Simulation summary

Q: What does r²SCAN+rVV10 give for a single Cu adatom at a B-type step on Cu(111) with Mg in every other edge site (remark: the adatom is metastable, as it's lower once it enters or rearranges the surface; the added element's arrangement is assumed)?
A: The adatom energy at the step bottom relative to the terrace is -0.606 eV.